Compound  Space group  Method  Remark  Excess enthalpy over a mechanical mixture of Ibam Ba₂MgBi₂ and Ibam Ba₂ZnBi₂ [meV/atom]
Ba₄MgZnBi₄  I222  DFT (LDA)  doubtful: it includes the strain energy of another functional's geometry  4.073